Computed values

- Sc31CrAg32 (space group Im-3m, #229): PBEsol density ρ 6.60 g/cm³, energy relative to competing phases 26 meV atom⁻¹, N(EF) 0.76 per eV per atom
- AgGa5O8 (space group F-43m, #216): r2SCAN density ρ 6.37 g/cm³, energy relative to competing phases 156 meV atom⁻¹, cohesive energy (E_coh) 4.58 eV/atom, N(EF) 0.04 per eV per atom
- KDyTe2 (space group R-3m): HSE06+D3 density ρ 5.73 g/cm³, energy relative to competing phases -129 meV atom⁻¹
- Hf2OsRh (space group Fm-3m, #225): r2SCAN density ρ 15.75 g/cm³, energy relative to competing phases 39 meV atom⁻¹, cohesive energy (E_coh) 7.39 eV/atom, N(EF) 0.80 per eV per atom
- NaNiPt2O6 (space group C2/m, #12): r2SCAN density ρ 7.13 g/cm³, energy relative to competing phases 5 meV atom⁻¹, cohesive energy (E_coh) 4.38 eV/atom
- PtB (space group R-3m, #166): PBEsol density ρ 14.97 g/cm³, energy relative to competing phases 12 meV atom⁻¹, N(EF) 0.17 per eV per atom; vs experiment: PtB (hexagonal, P63/mmc): density = 17.25 g/cm³ (theoretical density)
- Zr6Ti12O (space group R-3m): r2SCAN density ρ 5.37 g/cm³, energy relative to competing phases 70 meV atom⁻¹, cohesive energy (E_coh) 5.16 eV/atom, N(EF) 0.88 per eV per atom
- PdCu2 (space group P-3m1, #164): r2SCAN density ρ 10.11 g/cm³, energy relative to competing phases 64 meV atom⁻¹, cohesive energy (E_coh) 4.01 eV/atom, N(EF) 0.40 per eV per atom
- BeGeAs2 (space group I-42d): r²SCAN+rVV10 density ρ 4.90 g/cm³, energy relative to competing phases -66 meV atom⁻¹, cohesive energy (E_coh) 3.76 eV/atom
- Nb4AlC3 MAX phase: r2SCAN density ρ 6.95 g/cm³, energy relative to competing phases 11 meV atom⁻¹, cohesive energy (E_coh) 7.16 eV/atom, N(EF) 0.28 per eV per atom; vs experiment: density = 6.98 g/cm³
- A15 V3As: PBEsol density ρ 7.42 g/cm³, energy relative to competing phases -160 meV atom⁻¹, N(EF) 0.43 per eV per atom
- CaPt4Si2 (space group Pnma, #62): r2SCAN density ρ 12.54 g/cm³, energy relative to competing phases 78 meV atom⁻¹, cohesive energy (E_coh) 5.77 eV/atom, N(EF) 0.40 per eV per atom
- CrB-type HfAl: r2SCAN density ρ 9.11 g/cm³, energy relative to competing phases 20 meV atom⁻¹, cohesive energy (E_coh) 5.47 eV/atom, N(EF) 0.51 per eV per atom; vs experiment: density = 9.042 g/cm³ (X-ray)
- Li2CdSnS4 (space group Pmn21, #31): r2SCAN density ρ 3.40 g/cm³, energy relative to competing phases -10 meV atom⁻¹, cohesive energy (E_coh) 3.41 eV/atom
- LaMgSi (space group Pnma): r2SCAN density ρ 4.33 g/cm³, energy relative to competing phases 34 meV atom⁻¹, cohesive energy (E_coh) 4.01 eV/atom, N(EF) 0.48 per eV per atom
- KNa2BN2 (space group I4/mmm, #139): r²SCAN+rVV10 density ρ 2.29 g/cm³, energy relative to competing phases -37 meV atom⁻¹, cohesive energy (E_coh) 3.86 eV/atom
- Al9Sb8N (space group P1, #1): r2SCAN density ρ 4.23 g/cm³, energy relative to competing phases 151 meV atom⁻¹, cohesive energy (E_coh) 3.46 eV/atom
- Mg2Pd5Sn (space group Pbam, #55): r2SCAN density ρ 9.19 g/cm³, energy relative to competing phases -61 meV atom⁻¹, cohesive energy (E_coh) 4.07 eV/atom, N(EF) 0.20 per eV per atom
- Mg4Te3Se (space group P-4m2, #115): r²SCAN+rVV10 density ρ 3.69 g/cm³, energy relative to competing phases 18 meV atom⁻¹, cohesive energy (E_coh) 3.30 eV/atom
- Fe7Pt6 (space group R-3m, #166): r2SCAN density ρ 14.74 g/cm³, energy relative to competing phases 129 meV atom⁻¹, cohesive energy (E_coh) 5.33 eV/atom, N(EF) 0.52 per eV per atom
- Ti2GaC MAX phase (space group P63/mmc): r2SCAN density ρ 5.41 g/cm³, cohesive energy (E_coh) 5.81 eV/atom, N(EF) 0.313 per eV per atom
- Al8As7N (space group F-43m, #216): r²SCANh density ρ 3.77 g/cm³, energy relative to competing phases 171 meV atom⁻¹
- CsAgSe4 (space group P212121, #19): r²SCAN+rVV10 density ρ 5.14 g/cm³, energy relative to competing phases -5 meV atom⁻¹, cohesive energy (E_coh) 2.94 eV/atom
- CsK2Au3Sb2 (space group R-3m, #166): r²SCAN+rVV10 density ρ 6.98 g/cm³, energy relative to competing phases -18 meV atom⁻¹, cohesive energy (E_coh) 3.00 eV/atom
- K2HgO2 (space group I4/mmm, #139): r2SCAN density ρ 4.86 g/cm³, energy relative to competing phases -224 meV atom⁻¹, cohesive energy (E_coh) 2.77 eV/atom
- Al2SeS2 (space group I41md, #109): r2SCAN density ρ 2.66 g/cm³, energy relative to competing phases -2 meV atom⁻¹, cohesive energy (E_coh) 4.29 eV/atom
- Y3Se2 (space group R-3m, #166): r2SCAN density ρ 5.31 g/cm³, energy relative to competing phases -9 meV atom⁻¹, cohesive energy (E_coh) 5.10 eV/atom, N(EF) 0.54 per eV per atom
- Cu3Sn3S8 (space group R-3m, #166): r²SCAN+rVV10 density ρ 4.88 g/cm³, energy relative to competing phases 17 meV atom⁻¹, cohesive energy (E_coh) 3.84 eV/atom, N(EF) 0.25 per eV per atom
- Na5YO4 (space group Pbca, #61): r²SCAN+rVV10 density ρ 2.86 g/cm³, energy relative to competing phases 72 meV atom⁻¹, cohesive energy (E_coh) 4.14 eV/atom
- Ti4GeSb2 (space group I4/mcm, #140): r2SCAN density ρ 6.33 g/cm³, energy relative to competing phases 39 meV atom⁻¹, cohesive energy (E_coh) 4.57 eV/atom, N(EF) 0.77 per eV per atom
- AgZnGaTe3 (space group Cc, #9): r²SCAN+rVV10 density ρ 5.87 g/cm³, energy relative to competing phases 17 meV atom⁻¹, cohesive energy (E_coh) 2.93 eV/atom
- Sc6AsS5 (space group C2/m): r2SCAN density ρ 3.85 g/cm³, energy relative to competing phases 11 meV atom⁻¹, cohesive energy (E_coh) 5.50 eV/atom, N(EF) 0.50 per eV per atom